DFT results

amorphous SiO2 of ordinary density, built by bond switching, reaction Si-O + H2 → Si-H + H-O of one molecule with one Si-O bond, at one 1.62 Å bond picked for a low transition state, with the attacked Si bonded to 4 O, and the leaving O to 2 Si at an angle of 122° to the bond
functional: rev-vdW-DF2 on r2SCAN+rVV10 geometries
remark: not checked against measurements; the glass is a bond-switching model
pre-reactive complex energy relative to the separated reactants (free molecule and empty glass): -0.09 eV

organosilicate glass (SiCOH) with CH3/Si = 1 (Si22C22O33H66 model), reaction Si-O + CH3OH → Si-OCH3 + H-O of one molecule with one Si-O bond, single site chosen for a low-energy product: bond length 1.63 Å, Si under attack with 4 O neighbors, departing O with 2 Si neighbors and a bond angle of 128°
functional: PBE0-D3(BJ) on r2SCAN+rVV10 geometries
remark: not checked against measurements; the glass is a bond-switching model
pre-reactive complex energy relative to the separated reactants (free molecule and empty glass): 0.01 eV

amorphous fluorinated silicon oxide (SiOF) with 7 at.% fluorine (simulation cell Si36F8O68), reaction Si-O + HBr → Si-Br + H-O of one molecule with one Si-O bond, single site chosen for a low-energy product: bond length 1.63 Å, Si under attack with 4 O neighbors, departing O with 2 Si neighbors and a bond angle of 128°
functional: r2SCAN on r2SCAN+rVV10 geometries
remark: not checked against measurements; the glass is a bond-switching model
pre-reactive complex energy relative to the separated reactants (free molecule and empty glass): 0.46 eV

hydrogenated silicon-rich silicon nitride (SRN, a-SiN:H, H atomic fraction 13%) represented by Si52N56H16, reaction Si-H + HBr → Si-Br + H2 of one molecule with one Si-H bond, attacked Si[1H, 2N, 1Si] on a typical 1.48 Å bond, leaving H[1Si]
functional: rev-vdW-DF2 on r2SCAN+rVV10 geometries
remark: not checked against measurements; the glass is a bond-switching model; other bonds change too; the molecule is no longer intact at the start
pre-reactive complex energy relative to the separated reactants (free molecule and empty glass): -0.10 eV

glassy Si2N2O, reaction Si-O + H2S → Si-SH + H-O of one molecule with one Si-O bond, attacked Si centre linked to 3 O and 1 N, at one 1.63 Å bond selected for a low-lying TS and product, leaving O shared by 2 Si at an angle of 120°
functional: PBE0-D3(BJ) on r2SCAN+rVV10 geometries
remark: not checked against measurements; a learned potential made the glass
pre-reactive complex energy relative to the separated reactants (free molecule and empty glass): -0.06 eV

amorphous SiOCN with 11% H (modelled as Si40O40N18C10H14), reaction Si-O + HCl → Si-Cl + H-O of one molecule with one Si-O bond, at one 1.62 Å bond picked for a low transition state, with the attacked Si bonded to 3 O and 1 N, and the leaving O to 2 Si at an angle of 111° to the bond
functional: rev-vdW-DF2 on r2SCAN+rVV10 geometries
remark: not checked against measurements; the glass is a bond-switching model
pre-reactive complex energy relative to the separated reactants (free molecule and empty glass): -0.34 eV

glassy Nb2O5, reaction Nb-O + H2S → Nb-SH + H-O of one molecule with one Nb-O bond, one bond chosen as representative, 1.94 Å long, coordination 7 O at the attacked Nb and 2 Nb at the leaving O, angle at that O 166°
functional: rev-vdW-DF2 on r2SCAN+rVV10 geometries
remark: not checked against measurements; a learned potential made the glass; the search is unsure in glasses with a metal
pre-reactive complex energy relative to the separated reactants (free molecule and empty glass): 0.47 eV

glassy GeSe, reaction Ge-Ge + HF → Ge-F + H-Ge of one molecule with one Ge-Ge bond, at one 2.5 Å bond picked for a low product, with the attacked Ge bonded to 3 Se and 1 Ge, and the leaving Ge to 4 Ge at angles of 82°, 107° and 112° to the bond
functional: r2SCAN on r2SCAN+rVV10 geometries
remark: not checked against measurements; a learned potential made the glass
pre-reactive complex energy relative to the separated reactants (free molecule and empty glass): 0.20 eV

BPSG with an atomic ratio B:P:Si = 3:2:14 (modeled as Si28B6P4O75), reaction P=O + HCl → P(Cl)-OH of one molecule with one P=O bond, one site chosen for a low-lying TS, bond length 1.45 Å, attacked P neighbors: 4 O, double-bond O neighbors: 1 P
functional: r2SCAN+rVV10
remark: not checked against measurements; the glass is a bond-switching model
pre-reactive complex energy relative to the separated reactants (free molecule and empty glass): -0.51 eV

glassy SrTiO3, reaction Ti-O + H2 → Ti-H + H-O of one molecule with one Ti-O bond, for one 1.79 Å Ti–O bond chosen for a low-energy transition state, attacked Ti bonded to 5 O, leaving O bonded to 1 Ti and 3 Sr at 108°, 119° and 131° to that bond
functional: r2SCAN on r2SCAN+rVV10 geometries
remark: not checked against measurements; a learned potential made the glass; other bonds change too; the search is unsure in glasses with a metal
pre-reactive complex energy relative to the separated reactants (free molecule and empty glass): 0.46 eV

hydrogenated amorphous silicon carbide (a-SiC:H, 42 at.% H, Si40C44H60 cell), reaction Si-H + CH3OH → Si-OCH3 + H2 of one molecule with one Si-H bond, at one 1.5 Å bond picked for a low transition state and for a low product, with the attacked Si bonded to 1 H and 3 C, and the leaving H to 1 Si
functional: PBE0-D3(BJ) on r2SCAN+rVV10 geometries
remark: not checked against measurements; the glass is a bond-switching model
pre-reactive complex energy relative to the separated reactants (free molecule and empty glass): -0.19 eV

glassy Al2SiO5, reaction Al-O + H2 → Al-H + H-O of one molecule with one Al-O bond, for cleavage of one 1.7 Å bond chosen for its low transition- and final-state energies, with attack on Al bound to 4 O and the leaving O bridging 2 Al at 126°
functional: PBE0-D3(BJ) on r2SCAN+rVV10 geometries
remark: not checked against measurements; a learned potential made the glass; the search is unsure in glasses with a metal
pre-reactive complex energy relative to the separated reactants (free molecule and empty glass): -0.06 eV

amorphous HfSiO4, reaction Si-O + CH3OH → Si-OCH3 + H-O of one molecule with one Si-O bond, at one 1.63 Å bond picked as typical, with the attacked Si bonded to 4 O, and the leaving O to 1 Si and 1 Hf at an angle of 137° to the bond
functional: PBE0-D3(BJ) on r2SCAN+rVV10 geometries
remark: not checked against measurements; a learned potential made the glass; other bonds change too; the search is unsure in glasses with a metal
pre-reactive complex energy relative to the separated reactants (free molecule and empty glass): 0.18 eV

glassy SnO2, reaction Sn-O + NH3 → Sn-NH2 + H-O of one molecule with one Sn-O bond, for one 2.05 Å Sn–O bond chosen for its low-energy transition state, attacked Sn coordinated by 5 O, leaving O by 3 Sn, Sn–O–Sn angles 106° and 126° to that bond
functional: PBE0-D3(BJ) on r2SCAN+rVV10 geometries
remark: not checked against measurements; a learned potential made the glass; other bonds change too; the search is unsure in glasses with a metal
pre-reactive complex energy relative to the separated reactants (free molecule and empty glass): -0.54 eV

glassy Hf2Si2O5N2, reaction Si-O + H2 → Si-H + H-O of one molecule with one Si-O bond, at one 1.63 Å bond picked for a low product, with the attacked Si bonded to 1 O and 3 N, and the leaving O to 1 Si and 2 Hf at angles of 123° and 126° to the bond
functional: PBE0-D3(BJ) on r2SCAN+rVV10 geometries
remark: not checked against measurements; a learned potential made the glass; the search is unsure in glasses with a metal
pre-reactive complex energy relative to the separated reactants (free molecule and empty glass): -0.25 eV

hydrogenated amorphous carbon (a-C:H) with 36% H (modelled as C96H54), reaction C=C + NH3 → C(NH2)-CH of one molecule with one C=C bond, at one 1.35 Å bond picked as typical, with the attacked C bonded to 3 C, and the double bond's other C to 1 H and 2 C at angles of 120° and 124° to the bond
functional: rev-vdW-DF2 on r2SCAN+rVV10 geometries
remark: not checked against measurements; the glass is a bond-switching model
pre-reactive complex energy relative to the separated reactants (free molecule and empty glass): -0.44 eV

glassy GeSe2, reaction Se-Se + HBr → Se-Br + H-Se of one molecule with one Se-Se bond, at one 2.34 Å bond picked for a low transition state and for a low product, with the attacked Se bonded to 1 Se and 1 Ge, and the leaving Se to 1 Se and 1 Ge at an angle of 101° to the bond
functional: PBE0-D3(BJ) on r2SCAN+rVV10 geometries
remark: not checked against measurements; a learned potential made the glass; counted from a lower form of the glass
pre-reactive complex energy relative to the separated reactants (free molecule and empty glass): -0.53 eV

amorphous As2Se3, reaction As-Se + HCl → As-Cl + H-Se of one molecule with one As-Se bond, at one 2.42 Å bond picked as typical, with the attacked As bonded to 3 Se, and the leaving Se to 2 As at an angle of 100° to the bond
functional: PBE0-D3(BJ) on r2SCAN+rVV10 geometries
remark: not checked against measurements; a learned potential made the glass
pre-reactive complex energy relative to the separated reactants (free molecule and empty glass): 0.66 eV

glassy GeS2, reaction Ge-S + HCl → Ge-Cl + H-S of one molecule with one Ge-S bond, one bond chosen as representative, 2.21 Å long, coordination 4 S at the attacked Ge and 2 Ge at the leaving S, angle at that S 98°
functional: rev-vdW-DF2 on r2SCAN+rVV10 geometries
remark: not checked against measurements; a learned potential made the glass
pre-reactive complex energy relative to the separated reactants (free molecule and empty glass): 0.22 eV

glassy Zr2Al2O7, reaction Zr-O + NH3 → Zr-NH2 + H-O of one molecule with one Zr-O bond, at one representative 2.02 Å Zr–O bond, attacked Zr coordinated by 7 O, leaving O by 1 Al and 2 Zr at 106° and 121° to that bond
functional: r2SCAN+rVV10
remark: not checked against measurements; a learned potential made the glass; other bonds change too; the search is unsure in glasses with a metal; includes a lasting rearrangement of the glass
pre-reactive complex energy relative to the separated reactants (free molecule and empty glass): 2.87 eV

amorphous La2O3, reaction La-O + H2O → La-OH + H-O of one molecule with one La-O bond, at one 2.34 Å bond picked as typical, with the attacked La bonded to 7 O, and the leaving O to 4 La at angles of 96°, 102° and 102° to the bond
functional: r2SCAN+rVV10
remark: not checked against measurements; a learned potential made the glass; other bonds change too; the search is unsure in glasses with a metal
pre-reactive complex energy relative to the separated reactants (free molecule and empty glass): 0.17 eV

glassy Ta3N5, reaction Ta-N + H2 → Ta-H + H-N of one molecule with one Ta-N bond, bond selected as typical, Ta–N distance 2.18 Å, first shell of 6 N for the attacked Ta and 3 Ta for the leaving N, Ta–N–Ta angles involving the bond 92°, 95°
functional: r2SCAN+rVV10
remark: not checked against measurements; a learned potential made the glass; the search is unsure in glasses with a metal
pre-reactive complex energy relative to the separated reactants (free molecule and empty glass): 1.39 eV

glassy Ta2O5, reaction Ta-O + H2S → Ta-SH + H-O of one molecule with one Ta-O bond, for one 2.01 Å Ta–O bond chosen for its low-energy transition state, attacked Ta coordinated by 5 O, leaving O by 3 Ta, Ta–O–Ta angles 100° and 141° to that bond
functional: PBE0-D3(BJ) on r2SCAN+rVV10 geometries
remark: not checked against measurements; a learned potential made the glass; the search is unsure in glasses with a metal
pre-reactive complex energy relative to the separated reactants (free molecule and empty glass): -0.09 eV

amorphous LaAlO3, reaction La-O + H2 → La-H + H-O of one molecule with one La-O bond, at one 2.5 Å bond picked as typical, with the attacked La bonded to 8 O, and the leaving O to 1 Al and 3 La at angles of 92°, 98° and 104° to the bond
functional: PBE0-D3(BJ) on r2SCAN+rVV10 geometries
remark: not checked against measurements; a learned potential made the glass; other bonds change too; the search is unsure in glasses with a metal; includes a lasting rearrangement of the glass
pre-reactive complex energy relative to the separated reactants (free molecule and empty glass): 1.06 eV